DFT results

r2SCAN gives Hf6Co5Ir intermetallic [Immm] a Co-site μ_spin magnitude (incl. SOC) of 1.52 Bohr magnetons, an Ir-site μ_spin magnitude (incl. SOC) of 0.22 Bohr magnetons and a net spin moment with SOC of 5.76 μB per formula unit. r2SCAN gives potassium neptunium titanium sulfide (K3Np2TiS6) [C2/m] a Np-site μ_spin magnitude (incl. SOC) of 3.45 Bohr magnetons, a Ti-site μ_spin magnitude (incl. SOC) of 0.96 Bohr magnetons and a net spin moment with SOC of 8.74 μB per formula unit. r2SCAN gives zinc chromium protactinium oxide (ZnCrPa2O8) [C2/m] a Cr-site μ_spin magnitude (incl. SOC) of 1.65 Bohr magnetons. r2SCAN+U gives AcCoAsO6 [C2] a Co-site μ_spin magnitude (incl. SOC) of 0.93 Bohr magnetons. r2SCAN predicts that Ta2MoFe [P4/mmm] has a Fe-site μ_spin magnitude (incl. SOC) of 1.50 Bohr magnetons. r2SCAN gives lithium plutonium oxide (Li4PuO5) [I4/m] a Pu-site μ_spin magnitude (incl. SOC) of 1.73 Bohr magnetons. r2SCAN gives sodium bismuth copper fluoride (NaBiCu2F8) [I422] a Cu-site μ_spin magnitude (incl. SOC) of 0.76 Bohr magnetons. r2SCAN gives VFe4Sn [F-43m] a V-site μ_spin magnitude (incl. SOC) of 2.17 Bohr magnetons, a Fe-site μ_spin magnitude (incl. SOC) of 2.81 Bohr magnetons and a net spin moment with SOC of 8.59 μB per formula unit. r2SCAN predicts that lithium americium oxide (Li5AmO6) [C2/m] has an Am-site μ_spin magnitude (incl. SOC) of 0.21 Bohr magnetons, an O-site μ_spin magnitude (incl. SOC) of 0.01 Bohr magnetons and a net spin moment with SOC of 0.35 μB per formula unit. r2SCAN gives CrCm2O6 [C2/c] an absolute local spin moment on curium including SOC of 6.17 Bohr magnetons. r2SCAN predicts that Fe2RhIr intermetallic [P4/mmm] has a Fe-site μ_spin magnitude (incl. SOC) of 3.38 Bohr magnetons. r2SCAN+U predicts that sodium thallium cerium bromide (Na2TlCeBr6) [R3] has a Ce-site μ_spin magnitude (incl. SOC) of 1.00 Bohr magnetons and a net spin moment with SOC of 0.99 μB per formula unit. r2SCAN gives strontium palladium platinum oxide (SrPdPtO6) [P312] a Pt-site μ_spin magnitude (incl. SOC) of 0.41 Bohr magnetons and an O-site μ_spin magnitude (incl. SOC) of 0.16 Bohr magnetons. r2SCAN gives iron iridium silicide (Fe5IrSi2) [P-4m2] an Ir-site μ_spin magnitude (incl. SOC) of 0.18 Bohr magnetons and a net spin moment with SOC of 11.67 μB per formula unit. r2SCAN predicts that MnTa3S6 [P6322] has a Mn-site μ_spin magnitude (incl. SOC) of 4.15 Bohr magnetons and a net spin moment with SOC of 4.39 μB per formula unit. r2SCAN gives EuBiO2I [P21/m] a Eu-site μ_spin magnitude (incl. SOC) of 6.61 Bohr magnetons and a net spin moment with SOC of 6.93 μB per formula unit. r2SCAN gives CoRhIr4 intermetallic [Cmc2_1] a Co-site μ_spin magnitude (incl. SOC) of 2.11 Bohr magnetons. r2SCAN predicts that ytterbium zirconium oxide (Yb4Zr3O12) [P1] has an Yb-site μ_spin magnitude (incl. SOC) of 0.85 Bohr magnetons. r2SCAN gives calcium tantalum molybdenum nitride (Ca3Ta3MoN8) [R-3m] a Mo-site μ_spin magnitude (incl. SOC) of 0.93 Bohr magnetons. r2SCAN+U gives rubidium plutonium tin bromide (RbPuSnBr6) [P312] a Pu-site μ_spin magnitude (incl. SOC) of 4.65 Bohr magnetons and a net spin moment with SOC of 4.86 μB per formula unit. r2SCAN+rVV10 predicts that GdSbTe [P4/nmm] has a Gd-site μ_spin magnitude (incl. SOC) of 7.04 Bohr magnetons. r2SCAN+rVV10 gives potassium uranium hafnium telluride (K2U2HfTe6) [C2/m] a U-site μ_spin magnitude (incl. SOC) of 2.55 Bohr magnetons, a Hf-site μ_spin magnitude (incl. SOC) of 0.16 Bohr magnetons and a net spin moment with SOC of 5.78 μB per formula unit. r2SCAN gives Mn2Ni9Bi [P4/mmm] a Mn-site μ_spin magnitude (incl. SOC) of 3.57 Bohr magnetons and a net spin moment with SOC of 12.24 μB per formula unit. r2SCAN gives TaCoIrAl intermetallic [F-43m] a Co-site μ_spin magnitude (incl. SOC) of 1.71 Bohr magnetons, an Ir-site μ_spin magnitude (incl. SOC) of 0.22 Bohr magnetons and a net spin moment with SOC of 1.99 μB per formula unit. r2SCAN predicts that Sr2RhIr3 intermetallic [R-3m] has an Ir-site μ_spin magnitude (incl. SOC) of 0.00 Bohr magnetons. r2SCAN predicts that lithium neptunium molybdenum oxide (Li2NpMoO6) [R3] has a Np-site μ_spin magnitude (incl. SOC) of 2.32 Bohr magnetons. r2SCAN gives Y2HfCo9 [R-3m] an Y-site μ_spin magnitude (incl. SOC) of 0.28 Bohr magnetons, a Hf-site μ_spin magnitude (incl. SOC) of 0.39 Bohr magnetons and a net spin moment with SOC of 11.63 μB per formula unit. r2SCAN+U gives TlPbUCl6 [P-31c] a U-site μ_spin magnitude (incl. SOC) of 2.61 Bohr magnetons and a net spin moment with SOC of 2.90 μB per formula unit. r2SCAN gives Ti3Nb3Sn2 intermetallic [R32] a Ti-site μ_spin magnitude (incl. SOC) of 0.34 Bohr magnetons and a net spin moment with SOC of 1.69 μB per formula unit. r2SCAN+U+rVV10 predicts that cesium chromium iodide (Cs2CrI4) [I4/mmm] has a Cr-site μ_spin magnitude (incl. SOC) of 3.84 Bohr magnetons and a net spin moment with SOC of 4.01 μB per formula unit. r2SCAN gives K3Cm(PO4)2 [P2_1/m] an absolute local spin moment on curium including SOC of 6.24 Bohr magnetons. r2SCAN predicts that vanadium antimonide (V5Sb4) [I4/m] has a V-site μ_spin magnitude (incl. SOC) of 1.84 Bohr magnetons and a net spin moment with SOC of 5.75 μB per formula unit.